{"formula": "NaH", "sg": "Fm-3m", "case": "+0.5% biaxial strain in the (001) plane", "xc": "GGA-PBEsol", "static dielectric constant κ": 10}